clean Si(001)-2×1, reaction Ge2H6(g) → Ge2H5* + H* (dissociative adsorption) at neighbouring atoms of two dimers in one row (bare Ge and bare Ge), 2.36 nm² cell; rev-vdW-DF2//r2SCAN+rVV10 (remark: not checked against measurements); adsorption energy prior to reaction, negative for binding: -0.67 eV
sinoite (Si2N2O), C_N–P_Si, charge +1, spin 1/2, about C1 symmetry, nucleus: O with 2 Si at 1.62 to 1.63 Å, 2.82 Å from the atom with the most spin; HSE06; ¹⁷O HFC principal value A_ii (lowest in magnitude): -1.68 MHz; intermediate-magnitude principal value of the ¹⁷O hyperfine tensor: -1.72 MHz; principal component of A(¹⁷O) with the largest absolute value: -12.4 MHz; A_iso^core(¹⁷O): 2.70 MHz
monoclinic ZrO2 [P21/c], N on O's site next to Ta on Zr's site, charge +1, spin 1/2, on the O site with 3 Zr at a mean 2.09 Å, about C1 symmetry, nucleus: Zr with 6 O at 2.03 to 2.26 Å and 1 N at 2.25 Å, 2.25 Å from the atom with the most spin; HSE06 (remark: hardly checked against measurements for such a metal; this charge is never the stable one; the isotropic part is numerically unsure by about 3 MHz; the isotropic part lacks core polarization); isotropic ⁹¹Zr HFCC: 8.47 MHz
Rh(cod)* + O* → Rh(cyclo[CH2CH2CHCHCH2CHCHCH])* + OH* on Rh(100), cod: 1,5-cyclooctadiene; RPBE//rev-vdW-DF2 (remark: this method puts whole depositions too far uphill); reaction energy at infinite separation of the adsorbed species: 0.50 eV
single interstitial Co atom in a-LaAlO3, charge state +3, E_F at midgap, averaged over the lowest-energy site of each cell; r2SCAN+rVV10 on r2SCAN geometries (remark: not checked against measurements; a learned potential made the glass); solution energy with respect to elemental bulk Co: 1.76 eV; incorporation energy relative to an isolated Co atom: -3.13 eV
Cs adatom on a free-standing 1T-ZrS2 monolayer containing a single top-layer S vacancy, as-landed position, atom supplied from below; r2SCAN+rVV10; q_Bader(Cs): 0.90 e; nearest-neighbor Cs–S distance: 3.40 Å
Mo [Im-3m], (100) cleavage with P replacing Mo atoms at the fracture plane, P coverage 2.52 atoms nm⁻² or 1 per 4 primitive 1×1 cells, no net cell charge, cleavage through a 1.58 Å interlayer gap; r2SCAN+rVV10 on r2SCAN geometries (remark: not checked against measurements; r2SCAN probably overstates the clean faces' magnetism); change in rigid work of separation per P atom relative to the pure crystal: -2.34 eV; σ_max of the rigid traction–separation curve (estimated at the r²SCAN peak position): 40.6 GPa; relative change in peak traction compared with the pure crystal, estimated at the r2SCAN peak opening: -8.9 %
missing O atom with N added, near the boundary of amorphous ZrO2 on amorphous Al2O3, 0.1 Å from interface 1 on the amorphous Al2O3 side; HSE06 (remark: one site in one model; the defect moves or rebonds away from this site; a lower structure may be missing; includes a wider rearrangement of the stack; not checked against measurements); energy of reaction for passivation, atoms referenced to N2 molecules, Fermi energy at midgap of a-ZrO2 (negative = exothermic): 2.91 eV; ΔE_pass for NH3 → passivated defect + 3/2 H2, E_F at midgap of a-ZrO2 (negative = exothermic): 4.02 eV
TiSi2(001) (Strukturbericht C54, clean surface), surface Ti atom (bonded to 8 Si, and to Cl and Si of the adsorbate; level with the adsorbate-free surface's top heavy atom; one of 2 alike) beside intact adsorbed SiCl2, areal coverage of 0.64 per square nanometer; r2SCAN on r2SCAN+rVV10 geometries (remark: the thin slab distorts; the surface is metastable, as it has a lower form; at best metastable, as a reacted form is lower); atoms-in-molecules (AIM) charge on Ti in the ground state: 1.26 e; Bader atomic charge q(Ti) in the core-hole final state, hole charge counted: 0.86 e
the reaction cyclo[C(CH3)(SiCl2)CHCHCHCH]* → (MeCp)* + SiCl2* on Sc/Si-terminated ScSi(010) (axes c < a < b); RPBE//rev-vdW-DF2 (remark: the path may rise further; the barrier may be far too high, as the path may not begin at the reactant's lowest pose; only an estimate, as no saddle converged; further bonds break past the saddle; the top lies below the separated reactants or products); activation barrier relative to the adsorbed reactant: -0.06 eV
gas-phase reaction [GaCl2(OAc)]2 → 2 GaCl2(OAc); a collision-limit estimate on ωB97M-V//PBE0-D3(BJ) (remark: not checked against measurements); upper-limit estimate of log10(k_∞ / s⁻¹) at T = 200 °C: 7.5; upper-limit estimate of log10(k_∞ / s⁻¹) at T = 300 °C: 9.7; upper-limit estimate of log10(k_∞ / s⁻¹) at T = 400 °C: 11.2
α-Al2O3 [R-3c], Si on Al's site next to Si on Al's site, charge -1, spin 1/2, about C3 symmetry, nucleus: O with 4 Al at 1.87 to 1.98 Å, 2.69 Å from the atom with the most spin, mean of 3 alike; PBEsol on HSE06 geometries (remark: this charge is never the stable one); isotropic hyperfine parameter a for ¹⁷O: -55.1 MHz; uniaxial hyperfine constant b of the oxygen-17 nucleus (A∥ = a + 2b): -7.48 MHz; e²qQ/h for ¹⁷O: 2.05 MHz; Voronoi spin population of the atom: 0.065 electrons
hydroxylated (101) face of α-cristobalite SiO2 with 4.9 OH nm⁻² present as single silanols, band of the Si-O stretch of OH bonded to Si (mixed with the motion of the slab's own bonds; the higher in wavenumber of 2 such; 2 modes per cell) at the reacting site after the step O-SiMe3* + SiCl4 → O-SiCl3* + SiMe3Cl (earlier: SiMe3(NMe2) binds at O-H and loses NMe2 as HNMe2), simulation cell of 1.6 nm²; HSE06-D3(BJ) (remark: the product may have lower forms); average length of the bonds undergoing the stretching vibration: 1.614 Å
B occupying a subsurface interstitial site under ferromagnetic Ni(100), 1.8 B/nm², most stable site at a depth of 2.15–4.3 Å; RPBE on rescaled rev-vdW-DF2 geometries (remark: the same calculation in rev-vdW-DF2 missed its lab check on pure metals); reaction energy ΔE for BH3(g) → absorbed B + 3/2 H2(g) (ΔE < 0 exothermic): -0.73 eV; energy difference ΔE with respect to B at the surface adsorption site: 0.77 eV
near-interface H_i at the GaN(1-100)/Si3N4 interface, 0.0 Å into the GaN layer from interface 2, coordination 1 N (q = +1) and 1 Si (q = -1); HSE06 (remark: one site in one model; one charge is only metastable; its depth differs with its charge; this method missed its lab check); ε(+1/-1) − E_VBM, GaN: 3.48 eV; E_C − E_t (+1/-1, GaN): -0.27 eV; (+1/-1) charge transition level above the a-Si3N4 VBM: 2.46 eV; depth of the (+1/-1) defect level below the conduction band edge of amorphous Si3N4: 1.99 eV
zinc-blende ZnS, As_Zn; r2SCAN with HSE06 band edges; lowest charge state that is stable: -1 e
the gas-phase protolysis Cu(acac)2 + H2O2 → Cu(acac)(OOH) + Hacac, Hacac: acetylacetone (enol), acac: acetylacetonate; ωB97M-V//ωB97X-D3(BJ) (remark: this method missed its lab check on transition metals' reaction enthalpies); reaction enthalpy ΔH_r (298 K): 77.2 kJ mol⁻¹; ΔG_r at 1 bar and 100 °C: 64.0 kJ mol⁻¹; ΔG_r at 1 bar and 200 °C: 60.2 kJ mol⁻¹; ΔG_r at 1 bar and 300 °C: 56.3 kJ mol⁻¹; ΔG_r at 1 bar and 400 °C: 52.4 kJ mol⁻¹
ZrCl4/Ge(111)-(2×2) adatom/rest-atom reconstruction (bare), molecularly adsorbed at 0.60 per nm²; r2SCAN+rVV10; shortest bond from adsorbate Zr to surface Ge: 2.98 Å; largest Zr-Cl bond length change, adsorbed minus free molecule: 0.045 Å
ordered In0.25Al0.75P [P-43m], B_Al, atomically ordered alloy; r2SCAN with HSE06 band edges; only stable charge state: 0.00 e
Si(100)-(2×1) with one OH and one H coadsorbed on each dimer in a non-alternating arrangement along the row, C atom (in a molecule with no bond to the surface; bonded to 3 H and O) of intact adsorbed SiMe3(OMe), areal coverage of 0.85 per square nanometer; PBEsol ΔSCF on r2SCAN+rVV10 geometries (remark: not checked against measurements; the surface is metastable, as it has a lower form); C 1s core-level shift vs. C bonded to 3 H and O in gas-phase SiMe3(OMe): -0.35 eV
bare hexagonal La2O3(0001), band of the antisymmetric La-O stretch of O bonded to three La and Mo (mixed with the La-O stretch of O bonded to La and Mo; 2 modes per cell) at the reacting site after the step MoO2Cl2 → MoO2Cl* + Cl*, simulation cell of 1.2 nm²; PBEsol (remark: not checked against measurements; the product may have lower forms; less sure, as it couples to atoms that were held); absolute IR intensity A per cell (E-field perpendicular to the surface): 0.1 km/mol
adsorbed NH2 on Ru(0001) bearing 1.3 preadsorbed 1,5-cyclooctadiene (cod) molecules per nm², 1.59 nm² cell, cod: 1,5-cyclooctadiene; r2SCAN+rVV10//rev-vdW-DF2 (remark: the same calculation in rev-vdW-DF2 missed its lab check on clean surfaces; the clean surface's cell may differ in width); shift in adsorption energy vs. the clean surface (positive if weaker): 0.16 eV
clean Ir(111) surface, surface Ir atom (bonded to 9 Ir, and to C of the adsorbate; 0.1 Å above the adsorbate-free surface's top heavy atom) beside the adsorbed product of the step Ru(EtCp)2 → Ru(EtCp)* + EtCp*, areal coverage of 0.98 per square nanometer; r2SCAN on r2SCAN+rVV10 geometries (remark: the product may have lower forms); atoms-in-molecules (AIM) charge on Ir in the ground state: 0.06 e; Bader atomic charge q(Ir) in the core-hole final state, hole charge counted: -0.11 e
gaseous As(NMe2)2, name: bis(dimethylamido)arsenic; G0W0@ωB97X-D3(BJ)//ωB97X-D3(BJ) (remark: not checked against measurements); binding energy of occupied level 19, counted from the highest, with levels of like energy grouped: 22.9 eV; binding energy of occupied level 20, counted from the highest, with levels of like energy grouped: 27.5 eV; binding energy of occupied level 21, counted from the highest, with levels of like energy grouped: 28.0 eV